tetragonal Pd6YSi in P4/mmm by HSE12s => calculated band gap 0.0 eV
rhombohedral Al2AsBi in R3m, using the Al2AsSb cell parameters by r2SCAN meta-GGA => calculated band gap 0.4 eV